DFT results

* Cu<sub>4</sub>Hg<sub>2</sub>SSi<sub>2</sub>Te<sub>7</sub> (P1): HSE06 energy relative to the composition-weighted average of Cu<sub>2</sub>HgSiS<sub>4</sub> and Cu<sub>2</sub>HgSiTe<sub>4</sub> in their Pmn21 forms 14.66 meV atom⁻¹